Si(100)-(2×1), with one H on each dimer atom, reaction Si-H* + SiH2I2 → Si-SiH2I* + HI (ligand exchange on a hydrogen-ended surface), 1.18 nm² cell
functional: transition-state theory on RPBE//r²SCAN+rVV10
remark: not checked against measurements
log10 of the rate of crossing the barrier in s⁻¹ (from the gas at 1 Torr, per free site, 100 °C): -29.7
log10 of the rate of crossing the barrier in s⁻¹ (from the gas at 1 Torr, per free site, 200 °C): -23.2
log10 of the rate of crossing the barrier in s⁻¹ (from the gas at 1 Torr, per free site, 300 °C): -19.0
log10 of the rate of crossing the barrier in s⁻¹ (from the gas at 1 Torr, per free site, 400 °C): -16.0

SiO₂ (amorphous, F coverage 4.1 nm⁻²), etch step (*O)2SiF2 + FNO(g) → (*O)SiF3 + *ONO (FNO breaking the Si-O back bond), 1.45 nm² slab cell, reaction at the Si with starting bonds of 1.56 and 1.58 Å to F and 1.60 and 1.61 Å to O, of which the 1.61 Å one is cleaved
functional: transition-state theory on RPBE//r²SCAN+rVV10
remark: r2SCAN+rVV10 missed its lab check on barriers; a lower path may exist; one patch of a glass that a learned potential made; one site of one small amorphous model; the surface is metastable, as it has a lower form
log10 of the rate of crossing the barrier in s⁻¹ (from the gas at 1 Torr, per free site, 25 °C): -12.8
log10 of the rate of crossing the barrier in s⁻¹ (from the gas at 1 Torr, per free site, 250 °C): -6.8
log10 of the rate of crossing the barrier in s⁻¹ (from the gas at 1 Torr, per free site, 600 °C): -3.5